We ran PBE+D3(BJ) on trigonal ordered W₀.₇₅Mo₀.₂₅S₀.₇₅Se₁.₂₅ (P3m1) (-1.2% isotropic strain within the (0001) plane) and found that its out-of-plane strain ε_⊥ for the (0001) orientation is 0.451 %.
When rhombohedral ordered Ta₀.₄Nb₀.₆C (R-3m) (+0.5% isotropic strain within the (0001) plane) is calculated with DFT-PBE, the out-of-plane strain ε_⊥ for the (0001) orientation is -0.354 %.
We ran PBE+D3(BJ) on trigonal ordered MoReS₃.₅Se₀.₅ (P3m1) (+4.5% isotropic strain within the (0001) plane) and found that its out-of-plane strain ε_⊥ for the (0001) orientation is -2.436 %.
We ran DFT-PBE on rhombohedral ordered In₀.₅Ga₀.₅AlO₃ (R3) (+1.6% isotropic strain within the (0001) plane) and found that its out-of-plane strain ε_⊥ for the (0001) orientation is -1.020 %.
We ran DFT-PBEsol on hexagonal Rb₃Sb (P6₃/mmc) (+1.2% isotropic strain within the (0001) plane) and found that its out-of-plane strain ε_⊥ for the (0001) orientation is -0.332 %.
We ran DFT-PBE on w-BN (P6₃mc) (-2.25% isotropic strain within the (0001) plane) and found that its out-of-plane strain ε_⊥ for the (0001) orientation is 0.265 %.
We ran DFT-PBEsol on Sc3GaN4 (R-3m) (-2.4% biaxial strain in the (0001) plane) and found that its out-of-plane strain ε_⊥ for the (0001) orientation is 1.146 %.
When rhombohedral MnCoC₂O₆ (R-3) (-0.75% isotropic strain within the (0001) plane) is calculated with DFT-PBE, the out-of-plane strain ε_⊥ for the (0001) orientation is 0.731 %.
When Ga5P3As2 (R3m) (-1.5% biaxial strain in the (0001) plane) is calculated with DFT-PBE, the out-of-plane strain ε_⊥ for the (0001) orientation is 0.640 %.
When trigonal Ga₃N₂As (P3m1) (-1% isotropic strain within the (0001) plane) is calculated with DFT-r2SCAN, the out-of-plane strain ε_⊥ for the (0001) orientation is 0.489 %.
When rhombohedral PbSnO₂ (R3m) (+3% isotropic strain within the (0001) plane) is calculated with DFT-PBE, the out-of-plane strain ε_⊥ for the (0001) orientation is -3.555 %.
When trigonal Cd₂MgSeTe₂ (P3m1) (+2% isotropic strain within the (0001) plane) is calculated with DFT-PBE, the out-of-plane strain ε_⊥ for the (0001) orientation is -1.541 %.
We ran r²SCAN+rVV10 on trigonal GeBiGa₃Te₇ (P3m1) (-0.75% isotropic strain within the (0001) plane) and found that its out-of-plane strain ε_⊥ for the (0001) orientation is 0.698 %.
When NaNbS2 (P63/mmc) (-0.75% biaxial strain in the (0001) plane) is calculated with DFT-PBE, the out-of-plane strain ε_⊥ for the (0001) orientation is 0.448 %.
We ran DFT-PBEsol on rhombohedral Ti₂CN (R-3m) (+3% isotropic strain within the (0001) plane) and found that its out-of-plane strain ε_⊥ for the (0001) orientation is -1.653 %.
We ran rev-vdW-DF2 on trigonal HfMoS₂Te₂ (P3m1) (-0.8% isotropic strain within the (0001) plane) and found that its out-of-plane strain ε_⊥ for the (0001) orientation is 0.581 %.
We ran DFT (LDA) on Hf2Zr2Ti3N7 (R3m) (-0.75% biaxial strain in the (0001) plane) and found that its out-of-plane strain ε_⊥ for the (0001) orientation is 0.628 %.
We ran DFT-PBEsol on InGaS3 (R32) (+0.8% biaxial strain in the (0001) plane) and found that its out-of-plane strain ε_⊥ for the (0001) orientation is -0.662 %.
When CuPt-ordered InGaAs2 (R3m) (-0.5% biaxial strain in the (0001) plane) is calculated with DFT-PBE, the out-of-plane strain ε_⊥ for the (0001) orientation is 0.243 %.
We ran DFT-PBEsol on rhombohedral HfSn₃S₈ (R-3m) (+1% isotropic strain within the (0001) plane) and found that its out-of-plane strain ε_⊥ for the (0001) orientation is -0.457 %.
We ran PBE+D3(BJ) on VSSe (P3m1) (+1.6% biaxial strain in the (0001) plane) and found that its out-of-plane strain ε_⊥ for the (0001) orientation is -1.265 %.
When hexagonal Ti₇V (P-6m2) (-1% isotropic strain within the (0001) plane) is calculated with DFT-PBEsol, the out-of-plane strain ε_⊥ for the (0001) orientation is 0.989 %.
We ran DFT-r2SCAN on trigonal Ta₂NbMoP₄ (P3m1) (+4.5% isotropic strain within the (0001) plane) and found that its out-of-plane strain ε_⊥ for the (0001) orientation is -3.017 %.
When hexagonal ordered Ta₀.₅Nb₀.₅C (P-6m2) (+0.8% isotropic strain within the (0001) plane) is calculated with DFT (LDA), the out-of-plane strain ε_⊥ for the (0001) orientation is -0.245 %.